DFT results

clean C54-TiSi2(001) surface, reaction SiMe3(NMe2) → SiMe3* + NMe2* (with further changes of bonds; SiMe3(NMe2) = (dimethylamino)trimethylsilane), simulation cell cross-section 1.57 nm² | rev-vdW-DF2//r²SCAN+rVV10 (remark: not checked against measurements; other bonds change too; the slab has a lower form) | ΔE, separated reactants → adsorbed products, annealed surface -1.32 eV
native copper oxide modeled as Cu2O(100) with 5.6 bridging OH nm⁻², reaction RuCpEt(CO)2 → Ru(C5H5)Et(CO)* + CO (RuCpEt(CO)2 = dicarbonyl(cyclopentadienyl)(ethyl)ruthenium), simulation cell cross-section 1.43 nm² | r²SCAN+rVV10 (remark: not checked against measurements) | ΔE_rxn (separated reactants → adsorbed products) 0.37 eV | reaction energy between isolated reactants and isolated products 0.82 eV | desorption energy of the gaseous by-product 0.45 eV
amorphous Ta2O5 film surface with an areal OH density of 4.7/nm², reaction O-H* + HfCl4 → O-HfCl3* + HCl, simulation cell cross-section 1.27 nm² | ωB97M-V//r²SCAN+rVV10 (remark: not checked against measurements; one patch of a glass that a learned potential made; other bonds change too; the slab has a lower form) | reaction energy between isolated reactants and isolated products -1.63 eV | desorption energy of the gaseous by-product 0.23 eV
bare Pt(111), reaction Hf(NEtMe)4 → Hf(NEtMe)3* + NEtMe* (Hf(NEtMe)4 = tetrakis(ethylmethylamido)hafnium), 1.07 nm² cell | optB88-vdW//r²SCAN+rVV10 (remark: not checked against measurements; its electronic state is in doubt) | ΔE_rxn (separated reactants → adsorbed products) -3.48 eV
loss of one O atom from adsorbed CHCCCH2CHCO to the Rh(211) surface, leaving CHCCCH2CHC* and O* | RPBE//rev-vdW-DF2 (remark: not checked against measurements) | reaction energy at infinite separation of the adsorbed species -0.25 eV
AlH2I* → AlH2* + I* step on the Al-terminated γ-TiAl(110) slab | RPBE//rev-vdW-DF2 (remark: this method puts whole depositions too far uphill; a bond is so stretched that an adsorbate may be little more than its pieces) | reaction energy at infinite separation of the adsorbed species 0.31 eV
loss of one F atom from adsorbed WF5 to the W(110) surface, leaving WF4* and F* | RPBE//rev-vdW-DF2 (remark: this method puts whole depositions too far uphill) | reaction energy at infinite separation of the adsorbed species -0.55 eV
the reaction CH2NH2* → CH2* + NH2* on Si-terminated tetragonal WSi2(112) | optB88-vdW//rev-vdW-DF2 (remark: not checked against measurements; the surface itself rearranges) | reaction energy at infinite separation of the adsorbed species -0.86 eV
the reaction MoO* → Mo* + O* on Mo(110) | optB88-vdW//rev-vdW-DF2 (remark: this method puts whole depositions too far uphill) | reaction energy at infinite separation of the adsorbed species -0.48 eV
*CHNH2 → *CNH2 + *H on the Al/Rh-terminated RhAl(110) facet | r²SCAN+rVV10//rev-vdW-DF2 (remark: not checked against measurements) | reaction energy at infinite separation of the adsorbed species -0.28 eV
reaction MoO2Cl2* + Si* → MoO2Cl* + SiCl* on Si-terminated hexagonal MoSi2(10-11) | optB88-vdW//rev-vdW-DF2 (remark: this method puts whole depositions too far uphill) | reaction energy at infinite separation of the adsorbed species -0.32 eV
reaction CO2* → CO* + O* on Si-terminated CoSi2(111) precovered with 3.6 CO per nm², cell cross-section 1.12 nm^2 | r²SCAN+rVV10//rev-vdW-DF2 (remark: not checked against measurements) | reaction energy at infinite separation of the adsorbed species 0.65 eV
SiOCH model surface of methylated a-SiO2 (2.8 Si-CH3/nm², 1.4 OH/nm²), reaction BuCHCH2 → C6H12(CH3)* (in which the surface's Si-C bond parts, with what it took from the surface in brackets; BuCHCH2 = 1-hexene), simulation cell cross-section 1.45 nm² | r²SCAN+rVV10 (remark: not checked against measurements; one patch of a glass that a learned potential made; the slab may have a lower form) | ΔE_rxn (separated reactants → adsorbed products) -1.14 eV
bond-breaking step RuO3* → RuO2* + O* on oxygen-precovered ruthenium (0001), 9.8 O nm⁻², cell cross-section 1.02 nm^2 | optB88-vdW//rev-vdW-DF2 (remark: this method puts whole depositions too far uphill) | reaction energy at infinite separation of the adsorbed species -0.23 eV
loss of one O atom from adsorbed O3 to the Ir(211) surface, leaving O2* and O* | rev-vdW-DF2 (remark: not checked against measurements; a stray imaginary mode, so a lower structure may lie near) | reaction energy at infinite separation of the adsorbed species -2.93 eV
hydroxylated anatase TiO2(001) surface with a terminal OH density of 4.7 nm⁻², reaction O-H* + (O)2Ti(OiPr)2* → (O)3Ti(OiPr)* + iPrOH (later ligand exchange; following O-H* + Ti(OiPr)4 → O-Ti(OiPr)3* + iPrOH and then O-H* + O-Ti(OiPr)3* → (O)2Ti(OiPr)2* + iPrOH; the grafted Ti is bonded to two O of the surface), periodic surface cell, 1.28 nm² | RPBE//r²SCAN+rVV10 (remark: not checked against measurements) | best-site reaction energy, products separated 0.56 eV